{"compound": "extra H atom at the dangling bond of a C atom bound to three Si atoms near the interface in model 4 of SiO2 on the (0001) and (000-1) faces of 4H-SiC", "system": "0.9 Å inside 4H-SiC from interface 2, SiO2/4H-SiC on the (000-1) C face", "method": "r2SCAN", "remark": "one site in one model; a lower structure may be missing; the same calculation in HSE06 missed its lab check", "Eb (positive = bound) vs. H_i at 7.2 Å depth in 4H-SiC, EF = E_VBM of 4H-SiC [eV]": 3.15, "binding energy (positive if bound) relative to interstitial H 7.2 Å into the 4H-SiC, Fermi level at mid-gap of 4H-SiC [eV]": 4.30, "Eb (positive = bound) vs. H_i at 7.2 Å depth in 4H-SiC, EF = E_CBM of 4H-SiC [eV]": 1.81}